When a parallel bilayer of H-WTe2 on ZrS2 in AbC BcB stacking (stacking notation starts at the bottom, capitals mark anions, common in-plane lattice imposed on the layers) is calculated with optB86b-vdW (remark: not checked against measurements; rough, as the gap is nearly or fully closed), the valence band maximum relative to the vacuum above is -4.934 eV and the conduction band minimum relative to the vacuum above is -5.002 eV.
We ran DD-r²SCAN on the complex formed by Y replacing Hf and an O vacancy in HfO2 (Pca2_1, #29) (ground-state structure at each charge state q) (remark: the supercell may bias an open shell's anisotropy; not checked against measurements) and found that its lowest principal value of the elastic dipole (positive if it expands the crystal) (charge 0) is 4.7 eV, its middle principal value of the elastic dipole (positive if it expands the crystal) (charge 0) is 5.7 eV and its highest principal value of the elastic dipole (positive if it expands the crystal) (charge 0) is 8.3 eV.